Calculated properties

Crystal  Theory  Result
HfTe3(001) on Nb3Se4(10-10)  r2SCAN+rVV10  work of interfacial separation 0.95 J/m^2; shortest distance across the interface 2.77 Å; work function of HfTe3 minus that of Nb3Se4 1.55 eV
Ba contact to c-BN(001)  r2SCAN meta-GGA  interfacial energy 3.18 J/m^2